Calculated properties

At the r2SCAN level, P substituting for S (P_S) (next to 3 Mg and 1 Zn) in ZnCdMg2S4 (R3m, no. 160) (1 of 16 replaced) (remark: doubtful) shows a substitution energy of 3.48 eV. According to PBEsol, Sn substituting for Ga (Sn_Ga) (next to 1 As and 3 Sb) in Al3Ga2As4Sb (Cm, no. 8) (1 of 6 replaced) (remark: doubtful) has a substitution energy of 1.25 eV. At the PBEsol level, Cu substituting for Mg (Cu_Mg) in diopside (MgCaSi2O6) (C2/c, no. 15) (1 of 4 replaced) shows a substitution energy of 5.64 eV. At the r2SCAN level, Al substituting for Mo (Al_Mo) in Re3MoS4Te4 (R3m, no. 160) (1 of 4 replaced) shows a substitution energy of 1.22 eV. According to PBEsol+D3, Ga substituting for Cd (Ga_Cd) in AlInCdO4 (Imma, no. 74) (1 of 4 replaced) has a substitution energy of 0.03 eV. According to PBEsol, Al substituting for Ge (Al_Ge) (next to 3 Ge and 1 Si) in Ge3Si2C (P3m1, no. 156) (1 of 12 replaced) has a substitution energy of 0.34 eV. According to PBEsol, Cl substituting for O (Cl_O) (site 3 of 3) in V3TiO8 (Cmmm, no. 65) (1 of 16 replaced) has a substitution energy of 2.36 eV. At the PET-OMat-S (machine-learned potential) level, S substituting for Se (S_Se) (next to 3 Hf) in TaHfSe4 (P-3m1, no. 164) (1 of 16 replaced) (remark: doubtful: it includes the strain energy of another functional's geometry) shows a substitution energy of -0.44 eV. At the PBEsol level, Si substituting for Ge (Si_Ge) (next to 3 Pd and 6 Ti) in PdTiGe (P31m, no. 157) (1 of 9 replaced) (remark: doubtful: it includes the strain energy of another functional's geometry) shows a substitution energy of -0.48 eV. At the PBEsol level, Cs substituting for Rb (Cs_Rb) in vacancy-ordered double perovskite PtRb2Cl6 (1 of 8 replaced) (remark: doubtful) shows a substitution energy of -0.14 eV. According to PBEsol, B substituting for C (B_C) (next to 3 Hf and 3 W) in Al2WHf3C2 (P3m1, no. 156) (1 of 8 replaced) has a substitution energy of 0.23 eV. According to PBE+D3(BJ), As substituting for Te (next to 3 Mo) in WMoSe3Te (P3m1) (1 in 6) has a substitution energy of 0.65 eV. At the LAK level, Sb substituting for Ge (Sb_Ge) (site 3 of 9) in Ge9Si (Cm, no. 8) (1 of 27 replaced) (remark: doubtful: it includes the strain energy of another functional's geometry) shows a substitution energy of 1.11 eV. At the optB88-vdW level, Bi substituting for Sn (Bi_Sn) in Si4Ge3Sn (R3m, no. 160) (1 of 4 replaced) (remark: doubtful: it includes the strain energy of another functional's geometry) shows a substitution energy of 0.98 eV. At the PBEsol level, Sb substituting for Te (site 2 of 2) in Te (C2) (under +1.5% of biaxial strain in the (11-20) plane, 1 in 24) (remark: doubtful: it includes the strain energy of another functional's geometry) shows a substitution energy of 0.14 eV. According to r²SCAN+rVV10, Ga substituting for Si (site 2 of 4) in Ge2Si (Pm) (1 in 8) (remark: doubtful: it includes the strain energy of another functional's geometry) has a substitution energy of 0.27 eV. According to MACE-MPA-0+D3(BJ) (machine-learned potential), Ta substituting for Mo (site 3 of 3) in WMo3S8 (Pmm2) (1 in 6) has a substitution energy of -0.41 eV. According to MACE-MPA-0 (machine-learned potential), Cd substituting for Hg (Cd_Hg) in HgSe (P3221, no. 154) (1 of 12 replaced) has a substitution energy of -0.76 eV. At the TPSS level, Mo substituting for Hf (Mo_Hf) (next to 6 N) in NbHf2CN2 (P3m1, no. 156) (1 of 8 replaced) (remark: doubtful: it includes the strain energy of another functional's geometry) shows a substitution energy of 3.21 eV. At the PBEsol level, O substituting for C (O_C) in In4CN3 (Pm-3m, no. 221) (1 of 4 replaced) shows a substitution energy of -6.12 eV. At the r²SCAN+rVV10 level, Br substituting for S (Br_S) (site 2 of 7) in W4S7Te (P3m1, no. 156) (1 of 21 replaced) (remark: doubtful: it includes the strain energy of another functional's geometry) shows a substitution energy of 2.02 eV. According to PET-OMat-S+D3(BJ) (machine-learned potential), Zn substituting for Ga (Zn_Ga) in AlGaSc2O6 (R3, no. 146) (1 of 4 replaced) has a substitution energy of 2.33 eV. According to LDA, Fe substituting for Ti (Fe_Ti) (site 2 of 2) in hexagonal TiBaO3 (P63/mmc, no. 194) (1 of 6 replaced) (remark: doubtful: it includes the strain energy of another functional's geometry) has a substitution energy of 6.70 eV. According to PBE, Ge substituting for P (Ge_P) in InTlP2S7 (C2, no. 5) (1 of 6 replaced) has a substitution energy of 0.93 eV. At the MACE-MPA-0 (machine-learned potential) level, Li substituting for Mg in MgAg2 (Immm) (1 in 9) shows a substitution energy of 0.07 eV. According to optB88-vdW, S substituting for N (S_N) in Ti2CN (Pmmn, no. 59) (1 of 8 replaced) (remark: doubtful: it includes the strain energy of another functional's geometry) has a substitution energy of 2.34 eV. According to MACE-MPA-0 (machine-learned potential), P substituting for S (P_S) (next to 2 Sn and 1 Ta) in SnTaS2Se2 (Pm, no. 6) (1 of 8 replaced) (remark: doubtful: it includes the strain energy of another functional's geometry) has a substitution energy of 1.33 eV. According to PBEsol, Sn substituting for As in zinc-blende AlAs (F-43m) (1 in 16) has a substitution energy of 2.30 eV. At the PBE level, Cd substituting for Sc (Cd_Sc) (site 1 of 2) in InSc2N3 (P-3m1, no. 164) (1 of 12 replaced) (remark: doubtful) shows a substitution energy of 6.03 eV. At the PET-OMat-S+D3(BJ) (machine-learned potential) level, Bi substituting for Sn (Bi_Sn) (site 4 of 4) in Sn4S7Se (Pm, no. 6) (1 of 8 replaced) shows a substitution energy of 1.20 eV. According to PBE, N substituting for O (N_O) (next to 2 Fe and 1 Nb) in NbFeO4 (Cmmm, no. 65) (biaxial ε∥ = +2% on (001) ≡ {001}_tet, doping level 1/16) (remark: not the ground state; doubtful: it includes the strain energy of another functional's geometry) has a substitution energy of 3.63 eV. According to PBE, Cd substituting for Pb (Cd_Pb) in Sn2PbAu2Mg (R3m, no. 160) (1 of 4 replaced) (remark: doubtful: it includes the strain energy of another functional's geometry) has a substitution energy of -0.14 eV.